Computed values

gaseous ScEt2(OH) (name: diethyl(hydroxo)scandium) was studied in G0W0@ωB97X-D3(BJ)//ωB97X-D3(BJ) (remark: not checked against measurements), where its binding energy of occupied level 7, counted from the highest, with levels of like energy grouped equals 15.1 eV, its binding energy of occupied level 8, counted from the highest, with levels of like energy grouped equals 15.4 eV, its binding energy of occupied level 9, counted from the highest, with levels of like energy grouped equals 15.8 eV, its binding energy of occupied level 10, counted from the highest, with levels of like energy grouped equals 19.6 eV, its binding energy of occupied level 11, counted from the highest, with levels of like energy grouped equals 23.9 eV and its binding energy of occupied level 12, counted from the highest, with levels of like energy grouped equals 29.1 eV.

gaseous BCl2(OSiH3) (name: dichloro(siloxy)borane) was studied in G0W0@ωB97X-D3(BJ)//ωB97X-D3(BJ), where its binding energy of occupied level 7, counted from the highest, with levels of like energy grouped equals 13.7 eV, its binding energy of occupied level 8, counted from the highest, with levels of like energy grouped equals 15.3 eV, its binding energy of occupied level 9, counted from the highest, with levels of like energy grouped equals 16.1 eV and its binding energy of occupied level 10, counted from the highest, with levels of like energy grouped equals 17.3 eV.

gaseous Ag(PH3) (name: (phosphine)silver) was studied in G0W0@ωB97X-D3(BJ)//ωB97X-D3(BJ) (remark: not checked against measurements), where its binding energy of occupied level 7, counted from the highest, with levels of like energy grouped equals 21.8 eV.

gaseous MnCl3 (name: manganese trichloride) was studied in G0W0@ωB97X-D3(BJ)//ωB97X-D3(BJ) (remark: not checked against measurements), where its binding energy of occupied level 7, counted from the highest, with levels of like energy grouped equals 12.6 eV, its binding energy of occupied level 8, counted from the highest, with levels of like energy grouped equals 12.8 eV, its binding energy of occupied level 9, counted from the highest, with levels of like energy grouped equals 13.1 eV, its binding energy of occupied level 10, counted from the highest, with levels of like energy grouped equals 13.1 eV, its binding energy of occupied level 11, counted from the highest, with levels of like energy grouped equals 13.1 eV and its binding energy of occupied level 12, counted from the highest, with levels of like energy grouped equals 13.7 eV.

Within G0W0@ωB97X-D3(BJ)//ωB97X-D3(BJ), gaseous SiH2(OH)2 (name: dihydroxysilane) is found to have a binding energy of occupied level 7, counted from the highest, with levels of like energy grouped of 18.2 eV and a binding energy of occupied level 8, counted from the highest, with levels of like energy grouped of 19.7 eV.

gaseous HfBr(NMe2)2 (name: bromobis(dimethylamido)hafnium) was studied in G0W0@ωB97X-D3(BJ)//ωB97X-D3(BJ) (remark: not checked against measurements), where its binding energy of occupied level 7, counted from the highest, with levels of like energy grouped equals 11.7 eV, its binding energy of occupied level 8, counted from the highest, with levels of like energy grouped equals 11.9 eV, its binding energy of occupied level 9, counted from the highest, with levels of like energy grouped equals 13.2 eV, its binding energy of occupied level 10, counted from the highest, with levels of like energy grouped equals 13.5 eV, its binding energy of occupied level 11, counted from the highest, with levels of like energy grouped equals 14.1 eV and its binding energy of occupied level 12, counted from the highest, with levels of like energy grouped equals 15.3 eV.